## Si, Hf at an interstitial site (Hf_{i}), M_tot = 3 μ_B at q = +1, M_tot = 2 μ_B at q = 0
r2SCAN results
remark: the spin is unsure
configuration-coordinate difference ΔQ between the q = +1 and q = 0 equilibrium geometries: 0.71 amu^½ Å
ΔR_max between charge states +1 and 0: 0.04 Å

## bare Cu(111), reaction HfCl4 → HfCl3* + Cl* at a full inhibitor layer of butylamine (bound by BuNH2 → C4H10N* + ½ H2; 6.1 per nm²), 1.48 nm² cell, gas at 10 Pa
transition-state theory on rev-vdW-DF2//r2SCAN+rVV10 results
remark: not checked against measurements; a product has no bond to the surface, and might desorb; an inhibitor lifts off the surface, over an unknown barrier; from a constrained structure, not a true saddle; includes a rearrangement of the surface; the inhibitors move aside, over an unknown barrier; with estimated vibrations
log10 of the back-reaction rate constant in s⁻¹ at 250 °C: -0.1

## hydroxylated anatase-phase TiO2 (001), terminal OH site density 4.7 per nm², reaction O-H* + O-Ti(NMe2)3* → (O)2Ti(NMe2)2* + HNMe2 (later ligand exchange; following O-H* + Ti(NMe2)4 → O-Ti(NMe2)3* + HNMe2; the grafted Ti is bonded to one O of the surface), surface supercell of 1.28 nm²
rev-vdW-DF2//r2SCAN+rVV10 results
remark: not checked against measurements; may be largely strain
overall reaction energy, products separated: -0.09 eV
E_rxn, adsorbed final state, no desorption: -0.34 eV
energy needed to release the adsorbed product into the gas phase: 0.25 eV

## the aqueous equilibrium [TiOCl2(H2O)3] + Cl⁻ + H⁺ ⇌ [TiCl3(OH)(H2O)2] + H2O
ωB97M-V/SMD//B3LYP-D4 with no outer waters and a literature proton hydration energy results
remark: not checked against measurements, and ωB97M-V/SMD's mean absolute error on binding constants is 8.1 log units; a structure keeps a stray imaginary mode
decimal logarithm of the equilibrium constant K at 25 °C: 1.4
standard Gibbs energy of reaction (Δ_rG°) at 25 °C: -8.0 kJ/mol

## amorphous multicomponent oxide with In, Ga and Zn cations in a mole ratio of 2:2:1, O atom (bonded to 1 In, 1 Ga and 1 Zn at 1.79 to 2.08 Å), quenched sample no. 1, free of defects
LAK on r2SCAN geometries results
remark: such values missed their lab check; a learned potential made the glass
NQCC C_Q for ¹⁷O: 4.78 MHz

## an isolated pair of neutral Ar and Sr atoms, lowest electronic state found, positive if the Sr end is positive
scalar-relativistic r2SCAN results
μ(R = 0.25 Å): 1.65 D
μ(R = 0.3 Å): 0.76 D
μ(R = 0.35 Å): -0.02 D
μ(R = 0.4 Å): 0.26 D
μ(R = 0.45 Å): 0.11 D
μ(R = 0.5 Å): 0.55 D

## gaseous InF3(thf)⁻, doublet, in loosely held pieces, anion of: trifluoro(tetrahydrofuran)indium
ωB97X-D3(BJ) results
zero-point energy correction: 3.363 eV

## gas-phase dissociation CF3C≡CF → C3F3 + F, parent molecule: tetrafluoropropyne
CCSD(T)//ωB97X-D3(BJ) results
remark: not checked against measurements
bond dissociation energy (BDE) at 0 K: 5.01 eV

## interstitial O in amorphous In-Ga-Zn oxide (In:Ga:Zn = 5:1:3), at a site where it rests at charge 0 as a peroxide ion, with O bonded to Zn at 2.03 Å, In at 2.18 Å, In at 2.65 Å, and O bonded to In at 2.10 Å, In at 2.16 Å
HSE06 results
remark: a learned potential made the glass; not checked against measurements, and a related check on crystals missed; the RPA puts such levels lower in energy; one site in one model
charge-state transition level (0/2-) under the CBM: 0.65 eV

## gas-phase reaction GeMe3(NHtBu) → GeMe3(NH2) + Me2C=CH2
CCSD(T)//PBE0-D3(BJ) results
remark: not checked against measurements
Δ‡H at 298 K (one step): 277.4 kJ/mol

## gas-phase ion-pair formation e⁻ + LaCl3(NCMe) → LaCl2(NCMe)⁺ + Cl⁻ + e⁻, NCMe: acetonitrile
B2GP-PLYP-D3(BJ)//ωB97X-D3(BJ) results
remark: not checked against measurements
0 K thermochemical threshold energy: 6.96 eV

## gaseous AlCl2⁻, singlet, anion of: aluminium dichloride
ωB97X-D3(BJ) results
harmonic vibrational frequency of mode 1 of 3 (ascending order): 148 cm^-1
harmonic vibrational frequency of mode 2 of 3 (ascending order): 351 cm^-1
harmonic vibrational frequency of mode 3 of 3 (ascending order): 370 cm^-1

## Ta2N (P-31m), interstitial Cl, another low site, Cl next to 6 Ta and 8 N, 2.16 Å from the nearest ideal Ta site
r2SCAN results
remark: not checked against measurements; the lowest interstitial has a host atom off its site, which may take a high barrier to reach
E − E_ref (no ZPE, ref. = most stable site in r2SCAN, with Cl adjacent to 6 Ta + 1 N and host N moved off-lattice): 0.03 eV

## gas-phase reaction Ir(allyl)(cod) + H2 → IrH(cod) + propene, cod: 1,5-cyclooctadiene
PBE0-D3(BJ) results
remark: not checked against measurements
ΔH(298 K) of reaction: 119.2 kJ/mol
entropy change of the reaction at 298 K and 1 bar: 73 J/(mol K)

## BCl⁺ + O dissociation pathway of isolated BOCl⁺
ωB97M-V//ωB97X-D3(BJ) results
remark: not checked against measurements
dissociation energy at 0 K: 5.80 eV

## aqueous deprotonation reaction [MnCl(H2O)5]⁺ → [MnCl(OH)(H2O)4] + H⁺
r2SCAN-D4/SMD//B3LYP-D4 with no outer waters and a literature proton hydration energy results
remark: the same calculation in ωB97M-V/SMD missed its lab check; the method's mean absolute error on like measurements is 4.0 log units; a structure keeps a stray imaginary mode
ionisation constant pKa at 25 °C: 14.1

## gas-phase reaction FeCl2(CO)4⁻ → FeCl2(CO)3⁻ + CO
ωB97M-V//ωB97X-D3(BJ) results
remark: not checked against measurements; far from the other functionals
dissociation energy at 0 K: 0.10 eV

## molecular H2 trapped interstitially in an amorphous In/Ga/Zn oxide, In:Ga:Zn = 10:1:1
r2SCAN results
remark: a learned potential made the glass; not checked against measurements
standard deviation over void-adjacent sites of the lowest single-step barrier for H2 dissociation into a metal-bound H and a hydroxyl in charge state 0: 0.14 eV
SD of the minimum one-step H2 hopping barrier across sites bordering voids (charge state 0): 0.25 eV

## extra Ca atom in amorphous sp²-bonded BN, Fermi level at the middle of the band gap
r2SCAN+rVV10 on r2SCAN geometries results
remark: not checked against measurements; the glass is a bond-switching model; no lower charge was tried; the guest binds to a flaw of the glass in some cells
preferred charge state: 0.00 e

## threefold-coordinated Si atom with one dangling bond and three Si neighbours, near the interface between Si2N2O and Si(001), 1.0 Å into the Si from interface 2, total charge +1, reaction: Si-H + H in a bond of the channel → bare Si + H2
r2SCAN results
remark: one path at one site in one model; the H2 is bound to the site; the same calculation in HSE06 missed its lab check
barrier height for the reverse reaction: 0.24 eV

## InGaZnO4 (space group R3m) doped with 1.4×10²¹ cm⁻³ Ta on 11.1% of the In sites, gallium and zinc occupying different crystal layers, neutral dopant superlattice, r2SCAN cell parameters of the undoped host, SOC excluded
TASK on r2SCAN geometries results
remark: not checked against measurements; its carriers are neither clearly free nor bound
mean energy of the lowest Ta d level in the conduction band (above the valence band edge): 4.18 eV
bottom of the lowest Ta d level in the conduction band (above the valence band edge): 3.74 eV
top of the lowest Ta d level in the conduction band (above the valence band edge): 4.32 eV
filling of the lowest Ta d level in the conduction band: 17 %
share on Ta of the lowest Ta d level in the conduction band: 59 %

## model Ru native oxide: disordered RuO2 overlayer on Ru(0001), 3.8 OH per nm², reaction Hacac → C5H7O2* + H* (by C-H scission; Hacac = acetylacetone (enol)), supercell area 1.57 nm², p_gas = 10 Pa
transition-state theory on optB88-vdW//r2SCAN+rVV10 results
remark: r2SCAN+rVV10 missed its lab check on sticking probabilities; a structure isn't fully relaxed; its electronic state is in doubt; one patch of a glass that a learned potential made; the path was followed in a higher electronic state; the product can fall back, so it assumes a further step that takes 1 s; with estimated vibrations
log₁₀ of the net reaction rate per surface site (s⁻¹) at 150 °C, side reactions ignored: -4.5
log₁₀ of the net reaction rate per surface site (s⁻¹) at 250 °C, side reactions ignored: -6.5
log₁₀ of the net reaction rate per surface site (s⁻¹) at 350 °C, side reactions ignored: -7.9
log₁₀ of the net reaction rate per surface site (s⁻¹) at 450 °C, side reactions ignored: -8.8

## amorphous WO3 with 4.1 OH/nm² (model of the native oxide on W), (cyclopentadienyl)tris(dimethylamido)hafnium adsorbed, supercell area of 1.46 nm²
transition-state theory on HSE06-D3(BJ)//r2SCAN+rVV10 results
remark: not checked against measurements; one patch of a glass that a learned potential made
Arrhenius activation energy of molecular desorption at 250 °C: 1.40 eV
log10 of the rate constant for non-dissociative desorption in s⁻¹ at 150 °C: 4.9
log10 of the rate constant for non-dissociative desorption in s⁻¹ at 250 °C: 8.1
log10 of the rate constant for non-dissociative desorption in s⁻¹ at 350 °C: 10.2
log10 of the rate constant for non-dissociative desorption in s⁻¹ at 450 °C: 11.8

## PF3* on Mo(110), A = 1.12 nm²
rev-vdW-DF2 results
remark: at best metastable in rev-vdW-DF2; a forced packing, past saturation
work function at a coverage of 7.1 per nm²: 5.63 eV
q_Bader per adsorbate (average, 7.1 nm⁻²): -0.32 e

## interstitial H in amorphous Ga2O3, mean over sites
HSE06 results
remark: a learned potential made the glass; not checked against measurements
lowest single-hop barrier, charge +1, proton hopping to another O: 0.68 eV
lowest single-hop barrier from metal-bound H to hydroxyl, charge state -1: 1.39 eV

## α-cristobalite SiO2(101) with 4.9 single silanols per nm², band of the O-H stretch of OH bonded to Si (2 modes per cell) at the reacting site before the step O-H* + Mo(NtBu)2(NMe2)2 → O-Mo(NtBu)2(NMe2)* + HNMe2, 1.6 nm² cell
rev-vdW-DF2 results
remark: such values missed their lab check in r2SCAN+rVV10
mean harmonic wavenumber weighted by IR intensity: 3622 cm^-1

## HCl + SiF3(NHSiH3) reaction yielding SiF3Cl + SiH3(NH2) in water, non-ionized species at 1 mol·L⁻¹ in pure water, solvent not modeled explicitly
PBE0-D3(BJ)/SMD//B3LYP-D4 results
remark: checked against only a few measurements
ΔG_rxn at 25 °C: -0.5 kJ/mol

## perovskite CaTiO3 with 2 Ca replaced by La and 2 Ti by Sc in a supercell of 8 formula units, one quasi-random atomic arrangement, lattice vectors frozen at their stress-free values, symmetry P1, pseudo-cubic axes a, b, c from shortest to longest, one domain at 0 K
r2SCAN+rVV10 with PBEsol's Born charges and ε∞ results
remark: this method missed its lab check; the perovskite cell's tilts and polarity may come from its cation order; functionals disagree on how polar it is; the cell is polar, so this may be a frozen ferroelectric's response; r2SCAN+rVV10 overestimates undoped CaTiO3's permittivity
mean static relative permittivity: 139
a-axis static dielectric constant: 280
static relative permittivity along the b axis: 80.8
static permittivity parallel to the c axis: 57.3

## the coincidence interface of Cu(111) with Ti(0001), matched at 4:3 surface cells, rotated by 30°, Ti strained by -0.6% and -0.6%
PBEsol results
remark: not checked against measurements; an idealized interface
W_sep, cleavage plane in Cu behind its interfacial layer: 3.06 J/m2

## TaCp(CO)4 adsorbed on Al-terminated Al3Ta(110)
rev-vdW-DF2 results
nearest surface Al distance from adsorbate Ta: 2.95 Å
minimum Ta(ads)-Ta(surf) bond distance: 3.48 Å
nearest surface Ta distance from adsorbate C: 2.11 Å
nearest surface Al distance from adsorbate C: 2.29 Å
nearest surface Al distance from adsorbate O: 1.93 Å
max. Ta-C bond length (adsorbate): 2.54 Å

## gaseous CuCp(C2Me2), name: (2-butyne)(cyclopentadienyl)copper
ωB97M-V without VV10//ωB97X-D3(BJ) results
remark: not checked against measurements
α_iso (static, electronic): 18.9 Å^3

## gaseous Ti(NEt2)⁺, triplet, rearranged, cation of: (diethylamido)titanium
ωB97X-D3(BJ) results
Ti–N separation: 1.840 Å